Simulation summary

At the r2SCAN+rVV10 level, the reaction F* + HfCp(NMe2)3 → NMe2* + Hf(C5H5)F(NMe2)2 (HfCp(NMe2)3 = (cyclopentadienyl)tris(dimethylamido)hafnium) on amorphous HfO2 with 6.7 F per nm² (1.19 nm² cell) (remark: not checked against measurements; one patch of a glass that a learned potential made; the slab has a lower form) shows a final-state energy with products adsorbed, relative to reactants at infinite separation of -1.68 eV, a ΔE, separated reactants → separated products of -0.23 eV and a gaseous product desorption energy of 1.45 eV.